Simulation summary

(111)-stacked superlattice of perovskite-structured BaTiO3 and BaZrO3, 2 and 2 cation planes in turn, stress-free, space group Cm, pseudocubic axes a ≤ b ≤ c by PBEsol on r2SCAN+rVV10 geometries (remark: not checked against measurements) -> average barium Born charge along a 2.76 e, average Z*_bb(Ba) 2.76 e, mean barium Born dynamical charge along c 2.76 e, average titanium Born charge along a 6.60 e, average Z*_bb(Ti) 6.60 e, mean titanium Born dynamical charge along c 6.39 e
perovskite BaTiO3 with 1 La for Ba and 1 Li for Ba in 8 formula units, lowest arrangement found, stress-free, space group P4mm, pseudocubic axes a ≤ b ≤ c by PBEsol on r2SCAN+rVV10 geometries (remark: not checked against measurements) -> average barium Born charge along a 2.75 e, average Z*_bb(Ba) 2.75 e, mean barium Born dynamical charge along c 2.86 e, average lithium Born charge along a 1.14 e, average Z*_bb(Li) 1.14 e, mean lithium Born dynamical charge along c 1.08 e
perovskite BaZrO3 with 1 Ba replaced by La and 1 O by N in a supercell of 8 formula units, lowest-energy configuration found, zero stress, space group C2, pseudocubic axes with a ≤ b ≤ c by PBEsol on r2SCAN+rVV10 geometries (remark: not checked against measurements) -> average barium Born charge along a 2.72 e, average Z*_bb(Ba) 2.72 e, mean barium Born dynamical charge along c 2.79 e, average lanthanum Born charge along a 4.18 e, average Z*_bb(La) 4.18 e, mean lanthanum Born dynamical charge along c 3.73 e